Simulation summary

At the HSE06 level, Zr2TiPtSi4 [Pm] (remark: doubtful: it includes the strain energy of another functional's geometry) shows an E_form of -0.7 eV atom⁻¹.

According to LDA, Sn2S3 [C2/m] has an E_form of -0.5 eV atom⁻¹. When Sn2S3 (orthorhombic, Pnma) is measured, the formation enthalpy is -263.6 kJ/mol (298 K).

At the HSE06 level, Al5Bi2AsSe3 [Pmm2] shows an E_form of -0.5 eV atom⁻¹.

At the AM05 level, Nb3VC2Si2 [Pm] (remark: doubtful: it includes the strain energy of another functional's geometry) shows an E_form of -0.6 eV atom⁻¹.